Calculated properties

With DFT-r2SCAN, we obtain for a neutral Mo vacancy defect in MoB4 (space group Immm, orthorhombic) (in the boron-rich limit, using a cell of 40 atoms) an E_form of 4.16 eV.
With DFT-r2SCAN, we obtain for a neutral Ir vacancy defect in NbWIr2O8 (space group Cmmm, orthorhombic) (relative to the pure elements, supercell of 24 atoms) (remark: doubtful: it includes the strain energy of another functional's geometry) an E_form of 0.04 eV.
With PET-MAD-S 1.6 (machine-learned potential), we obtain for a neutral N vacancy defect in ZrMoN2 (space group P-6m2, hexagonal) (relative to the pure elements, supercell of 36 atoms) an E_form of 2.55 eV.
With MACE-MPA-0 (machine-learned potential), we obtain for a neutral native Mg interstitial in MgCdTe2 (space group P3m1, trigonal) (relative to the pure elements, supercell of 36 atoms) an E_form of 0.70 eV.
With PET-OMAD-S (machine-learned potential), we obtain for a neutral Te vacancy (site 6 of 7) in Mo4SeTe7 (space group Pm) (24-atom cell, from the pure elements) (remark: doubtful: it includes the strain energy of another functional's geometry) an E_form of 2.83 eV.
Calculations on a neutral N vacancy defect in osbornite (TiN) (in the nitrogen-rich limit, using a cell of 32 atoms) with PET-OMat-S (machine-learned potential) yield an E_form of 2.71 eV.
With PBE+D3(BJ), we obtain for a neutral Ti antisite on the Mo site in WMo2TiSe8 (space group P-6m2, hexagonal) (relative to the pure elements, supercell of 36 atoms) an E_form of -0.41 eV.
With PBEsol+D3, we obtain for a neutral N vacancy defect (next to 1 Si) in ZnSiN2 (space group R3m, rhombohedral) (relative to the pure elements, supercell of 28 atoms) (remark: doubtful: it includes the strain energy of another functional's geometry) an E_form of 1.99 eV.